| formula | symmetry | system | method | result |
|---|---|---|---|---|
| BeZn₃Se₄ | I4̄2m | (100) surface plane, 5.5 Å thick film | HSEsol | CBM depth below vacuum 4.8 eV |
| Sc3GaAl2N6 | P3m1 | C substituting for N (site 6 of 6), 1 in 18 | BEEF-vdW | net spin magnetic moment per cell 1 Bohr magnetons; max. atomic spin moment m_s 0.334 Bohr magnetons |
| InAlGa₃BP₆ | Cm | - | DFT (r2SCAN) | cell volume per atom 20 Å³ per atom |
| InSbO3 | R-3 | sheet, 1 layer | MS0 | effective mass of electrons 0.75 mₑ |